Computed values

C (Fd-3m, no. 227) (in shear on (110) along [1-10], other stresses relaxed) was studied in r²SCAN, where its distance between the C-C neighbours that the load stretches most (at 38.5% shear strain) equals 1.661 Å, its distance between the C-C neighbours that the load stretches most (at 40.2% shear strain) equals 1.680 Å, its distance between the C-C neighbours that the load stretches most (at 42% shear strain) equals 1.697 Å and its distance between the C-C neighbours that the load stretches most (at 45.5% shear strain) equals 1.744 Å.